First-principles data

crystal & case & theory & remark & Ta-I distance in the transition state (breaking bond) [Å] & net Bader charge on the adsorbate in the transition state [e] & zero-point correction to the forward barrier [eV] \\
\hline
surface reaction TaI$_5$(a) → TaI$_4$(a) + I(a) on the Si termination of TaSi$_2$(10$\bar{1}$2) in the presence of 11.8 preadsorbed Si atoms per nm² & 1.53 nm² of surface per periodic cell & rev-vdW-DF2 & the saddle has no imaginary mode on a rigid slab & 3.50 & -0.42 & -0.01 \\